Computed values

HSE06+D3(BJ) run on Sn2O3 (space group C2/m), +2% (001) biaxial strain finished: calculated energy gap = 2.0 eV
HSE06 run on ordered Hg0.75Mg0.25S (space group P-43m) finished: calculated energy gap = 1.4 eV
DD-RSH-CAM run on Li2TiN2 (space group P-3m1), +1.2% strain applied along the [1-100] axis finished: calculated energy gap = 2.2 eV
DSH run on ordered GaTe0.5S0.5 (space group P63mc) finished: calculated energy gap = 1.8 eV
CAM-B3LYP run on CsNbO3 (space group P4mm), lattice parameters set to TlNbO3 values finished: calculated energy gap = 6.3 eV
HSE06 run on IrCu (space group P4mm) finished: calculated energy gap = 0.0 eV
HSE06 run on TaWVC3 (space group R3) finished: calculated energy gap = 0.0 eV
HSE06 run on K2TlInBr4 (space group P2/m) finished: calculated energy gap = 3.6 eV
AM05 run on AgMn2GaSe4 (space group I-42m) (remark: not the ground state) finished: calculated energy gap = 0.2 eV
HSE06 run on NaGaO2 (space group R-3m), lattice parameters set to CuGaO2 values finished: calculated energy gap = 3.3 eV
mBJ run on ordered Mg0.75Zn0.25O (space group Cmmm), -2% (001) biaxial strain finished: calculated energy gap = 5.5 eV
vdW-DF3-opt2 run on BaLaTe2 (space group C2/m) finished: calculated energy gap = 0.0 eV
HSEsol run on ScZr2ZnCu2Al3 (space group Amm2) finished: calculated energy gap = 0.0 eV
DD-RSH-CAM run on thortveitite-type Sc2Si2O7, -3% (100) biaxial strain finished: calculated energy gap = 8.7 eV
HSE06 run on TiZn2Si (space group P4/mmm), +1% (001) biaxial strain finished: calculated energy gap = 0.0 eV
HSE06 run on CsBrF2 (space group P63/mmc) finished: calculated energy gap = 4.9 eV
LDA run on rock-salt InAs (space group Fm-3m), -1.5% uniaxial strain along [110] finished: calculated energy gap = 0.0 eV; vs measured: unstrained InAs (phase not stated): band gap 0.36 eV (typical value)
HISS run on Eu2Cu2SiGe (space group P-6m2), lattice parameters set to Ca2Cu2SiGe values (remark: doubtful: it relaxed to a cell whose proportions differ from the given one's by over 8%) finished: calculated energy gap = 0.0 eV
MN15-L run on LiNbO2 (space group P63/mmc), +0.8% biaxial strain in the (11-20) plane finished: calculated energy gap = 1.8 eV
PBEsol run on LaAgCdSb2 (space group P3m1), P = 4 GPa (remark: doubtful: the gap is so narrow that the bands may be crossed or inverted) finished: calculated energy gap = 0.1 eV
HSE06 run on MgY4Se7 (space group Cm), +1% strain applied along the [010] axis finished: calculated energy gap = 1.4 eV
PBEsol+DMFT run on BaFe2C2 (space group I4/mmm), -3% (001) biaxial strain finished: calculated energy gap = 0.0 eV
PBEsol run on GeV3C3Sn (space group Amm2) finished: calculated energy gap = 0.0 eV
HSE06 run on BaZnCu2 (space group C2/m) finished: calculated energy gap = 0.0 eV